Simulation summary

compound  case  theory  remark  Fermi energy measured down from the top of the valence band in the dopant-free host with as many holes and a uniform neutralizing background [eV]
crystalline GaAlAs2 (P-4m2) with 6.8×10²⁰ cm⁻³ of Si impurities at 3.12% As-site occupancy  ordered alloy phase, periodic dopants in the neutral charge state, undoped r2SCAN lattice vectors, spin-orbit effects omitted  TASK on r2SCAN geometries  not checked against measurements  0.192